1. D022 vanadium trialuminide (space group I4/mmm), substitutional Zn impurity at the vanadium site, 1 in 9: DFT-r2SCAN substitution energy 2.45 eV
2. hexagonal scandium nickel silicide (ScNi₂Si) (space group P6₃/mmc), neutral interstitial Si, 32-atom cell: HSE12 density of states within about 0.4 eV of the Fermi level 0.276 states/eV per atom
3. SrCaGa2 (space group Amm2): vdW-DF3-opt1 (remark: doubtful: it includes the strain energy of another functional's geometry) formation energy -0.48 eV per atom
4. Sc3Cu6Ga5 (space group C2/m), neutral Ga vacancy (5-fold site), 28-atom cell: DFT-HSE06 density of states within about 0.4 eV of the Fermi level 0.386 states/eV per atom
5. orthorhombic scandium indium oxide (Sc₃InO₂) (space group Pmmn), neutral interstitial Sc, 24-atom cell: DFT-r2SCAN density of states within about 0.4 eV of the Fermi level 0.548 states/eV per atom
6. tetragonal silver phosphide (Ag₈P) (space group I4/mmm), neutral Ag monovacancy (next to 11 Ag and 1 P), 27-atom cell, Ag-rich: DFT-PBEsol formation energy 0.88 eV
7. YHfSb (space group P4/nmm), (100) surface, 8.5 Å film: LDA (VWN) density of states within about 0.2 eV of the Fermi level 1.193 states/eV per atom
8. (010) orthorhombic intermetallic SrMgAgAl₂ surface (space group Imm2), 4.5 Å film: PET-OMat-S (machine-learned potential) surface energy 0.71 J/m²
9. Sn6SiGe3 (space group Imm2): DFT-HSE06 volume 29.6 Å³ per atom
10. orthorhombic intermetallic PtZn₃ (space group Pmmn), substitutional Pd impurity at the Pt site, 1 in 8: DFT-r2SCAN lattice constant a 4.368 Å, lattice constant b 5.327 Å, lattice constant c 4.817 Å, mean distance from the doped site to its 12 nearest neighbours 2.696 Å, change in volume per atom -0.174 %
11. Ti2TeSe6 (space group C2/m), sheet, 1 layer: r2SCAN+D3(BJ) cleavage energy 0.35 J/m²
12. Ag2ClBr (space group I-42d): DFT-PBEsol calculated widest gap near the Fermi level 0.952 eV, calculated gap between filled and empty levels 0.952 eV
13. V5Mo (space group P-3m1), neutral V-on-Mo antisite, 36-atom cell, V-rich: PET-MAD-S 1.6 (machine-learned potential) formation energy 0.00 eV
14. (110) tetragonal intermetallic TiMo₈ surface (space group I4/mmm), 13.3 Å film: DFT-PBEsol surface energy 3.09 J/m²
15. tetragonal Ge₂SiN₄ (space group I4₁/amd), substitutional Ga impurity at the Ge site, 1 in 8: DFT-r2SCAN (remark: doubtful: the moment doesn't fit the electron count, so bands are partly filled on this k-mesh) net spin moment of the cell 0.518 μB, largest spin moment on one atom 0.064 μB
16. tetragonal Cu₃AsS₄, substitutional Al impurity at the Cu site (site 1 of 2), 1 in 12: MACE-MPA-0 (machine-learned potential) substitution energy -1.43 eV